1. Ga2BiSbO8 in #71: PBEsol lowest zone-center optical phonon frequency (negative if imaginary) 65.75 cm^-1
2. RuNi in #59: PBEsol mean density of states in a window of roughly ±0.2 eV centred on EF 1.081 states/eV per atom, average band velocity magnitude at EF 3.424 10⁵ m/s, directionally averaged bare plasma frequency 6.046 eV, ρ0λ averaged over transport directions 5.811 10⁻¹⁶ Ω m²
3. Zn2HgSbI3 in #6: HSE06 heat of formation -0.49 eV per atom
4. Y2Co3Al in #166: HSE06 lowest zone-center optical phonon frequency (negative if imaginary) 76.29 cm^-1
5. Nb2WB6 in #166: SCAN+rVV10 mean density of states in a window of roughly ±0.2 eV centred on EF 0.379 states/eV per atom
6. Ta2GaB in #160: TM cell volume per atom 14.7 Å^3/atom
7. SrPt3Si2 in P6/mmm: HSEsol+SOC calculated band gap 0.00 eV
8. SiO2 in #122: SCAN+rVV10 energy difference ΔE with respect to the C2221 phase -1.42 meV per atom